DFT results

Q: What does GGA-PBE give for a neutral Cu interstitial in SnGeSeTe (R3m) (28-atom cell, from the pure elements) (remark: doubtful)?
A: The formation energy is 1.23 eV.

Task: estimate the LDA result for neutral V_Ga in Ga3PO7 (R3m) (33-atom cell, from the pure elements).
Answer: formation energy 10.87 eV